Calculated properties

Compound; Symmetry; Case; Theory; V/N [Å³/atom]
KV5Se8; C2/m; -; DFT (PBEsol); 18.5
beta1-Mg3In; -; -; r2SCAN meta-GGA; 22.2
ScTiRu2; Fm-3m; -; r2SCAN meta-GGA; 15.2
Zr3V2GaAl3; P6_3/mcm, hexagonal; without spin polarization; r2SCAN meta-GGA; 17.5
CaTaMoO6; P21; -; r2SCAN+U; 12.8
KRh3Te3; P31m, trigonal; -; r2SCAN+rVV10; 25.7
SrMn2P2F; I4/mmm, tetragonal; -; r2SCAN meta-GGA; 18.7
Li2Ni3Co2O8; P-1, triclinic; -; r2SCAN+U; 9.0